* GaNO2Zn2 (space group Cmc21, no. 36): r²SCAN-L calculated minimum direct band gap 1.228 eV
* CaRh2SrZn (space group Imm2, no. 44): HSE06 lowest zone-centre optic mode frequency (negative when imaginary) 89.73 1/cm
* Au2CuPd6Zn3 (space group Cmmm, no. 65), at a pressure of 5 GPa: r2SCAN atomic volume 14.2 Å³/atom
* GaHfV (space group Imma, no. 74): PBEsol enthalpy of formation -0.36 eV per atom
* N2SeZr2 (space group P63/mmc, no. 194), +1% (0001) biaxial strain: PET-OMAD-S+D3(BJ) (machine-learned potential) atomic volume 14.8 Å³/atom
* ordered PbGe0.5Si0.5O4 (space group C2/m, no. 12), at the lattice parameters of Sn2GeSiO8: r2SCAN ⟨d_NN⟩ 1.832 Å, mean distance d_avg of the 6 nearest atoms from the Pb site 2.091 Å
* CuGaMgPd (space group F-43m, no. 216), at the lattice parameters of MgPdCuSi: WC density of states N(E) averaged over approximately E_F ± 0.2 eV 0.291 states/eV per atom, ⟨v_F⟩ 11.01 10⁵ m/s
* RhTi3 (space group Pm-3m, no. 221): r2SCAN atomic volume 15.9 Å³/atom